Q: What does PW6B95-D3(BJ)//ωB97X-D3(BJ) give for the homogeneous gas-phase protolytic reaction between Ta(CH3O)2I3 and CH3OH producing Ta(CH3O)3I2 and HI (remark: the same calculation in ωB97M-V missed its lab check on transition metals' reaction enthalpies)?
A: The enthalpy change from reactants to products at 298 K is -14.7 kJ mol⁻¹.

Task: estimate the r2SCAN+rVV10//rev-vdW-DF2 result for HCl adsorbed on Ru/Si-terminated CsCl-type RuSi(110) precovered with 8.2 Cl per nm² (0.97 nm² surface supercell) (remark: the same calculation in rev-vdW-DF2 missed its lab check on clean surfaces; the surface itself rearranges; the layer has a lower arrangement that the search missed; the search may have missed a lower arrangement of the layer).
Answer: energy of adsorption (negative = exothermic) -0.22 eV